crystal; space group; case; functional; remark; result
Cd2ZnSe2Te; #156; -; HSE; doubtful: it includes the strain energy of another functional's geometry; energy of formation -0.71 eV/atom
C4H5NO3; #19; pressurized to 3 GPa; evGW0@r2SCAN; -; calculated band gap 7.54 eV
Sr2Pd3ZnGe4; #115; +0.5% [001] uniaxial strain; WC; -; density of states within about 0.2 eV of the Fermi level 0.454 states/eV per atom
Cd2SbCl; #160; in the Cd2AsCl lattice; HSEsol; -; calculated band gap 0.00 eV
La2FeCoO6; #148; -; r²SCAN; -; "onset of strong absorption (10 per μm) 1.667 eV; reflectance at 589 nm 30.32 %; refractive index at 589 nm 3.381; extinction coefficient at 589 nm 0.464; refractive index at 193 nm 2.577; extinction coefficient at 193 nm 1.061"
Al6Se5S; #156; -; N12-SX; -; calculated smallest direct gap 3.202 eV
BaSi7P10; #1; -; GGA-PBEsol; -; hole mass (harmonic mean over directions) 0.841 m_e
SrHOF; #186; sheared by +3% between the [1-100] and [11-20] axes; r²SCAN; doubtful; hole mass (harmonic mean over directions) 5.272 m_e
MnCu2; #11; -; BEEF-vdW; doubtful: it includes the strain energy of another functional's geometry; energy of formation 0.08 eV/atom
In7N3Sb2As2; #1; pressurized to 1.5 GPa; GGA-PBEsol; -; volume 22.5 Å³/atom
Sc2OS2; P4/nmm; +1.2% biaxial strain in the (001) plane; HSE; -; calculated smallest direct gap 0.837 eV
V4Pt5Pd; P4/mmm; -; r2SCAN+SOC; -; energy of formation -0.55 eV/atom
SnHg3S4; #215; -; r²SCAN; -; volume 27.8 Å³/atom
B2NSb; -; sheet, +2.25% biaxial strain in its plane; PBE0@PBE; -; ionization energy 5.33 eV
Ru7Co; #225; (001) biaxial strain, ε = +1.6%; TASK; -; density of states within about 0.2 eV of the Fermi level 1.028 states/eV per atom
V2RuIrRh8; C2/m; +2.4% shear strain between [100] and [010]; optB88-vdW; -; density of states within about 0.4 eV of the Fermi level 0.947 states/eV per atom
Ta5W4Mo; P4/mmm; -3% uniaxial strain along [110]; EAM (force field); -; "energy relative to the unstrained cell 12.94 meV/atom; uniaxial stress, positive in tension -8.065 GPa"
La2Dy2Ge2O; #139; -; HSE; -; net moment 1.25 μB/atom
MgIn2Se2Te2; #5; (001) in-plane biaxial strain of -3.6%, no out-of-plane cell relaxation; r²SCAN; -; mean electron mass 0.19 m_e
AuS2I; #20; -; HSE06+D3; -; "density 5.438 g/cm³; mean distance to the nearest neighbour 2.238 Å; lattice constant a 8.597 Å; lattice constant b 12.40 Å; lattice constant c 4.445 Å; mean distance from the I site to its 2 nearest neighbours 2.742 Å"
TaCo4Ge6; #121; in the HfCo4Ge6 lattice; GGA-PBEsol; doubtful: the average over energy may be far from the value at the Fermi level itself, and can even change the other way; density of states within about 0.4 eV of the Fermi level 0.568 states/eV per atom
Fe2Si; P-3m1; -; OFR2; -; net moment 0.67 μB/atom
GeSnSTe; #160; sheared by +3.6% between the [11-20] and [0001] axes; r²SCAN; -; "energy relative to the unstrained cell 2.947 meV/atom; shear stress 0.974 GPa"
Li2MgSnTe4; I-4; -; GGA-PBEsol; -; hole mass (harmonic mean over directions) 0.391 m_e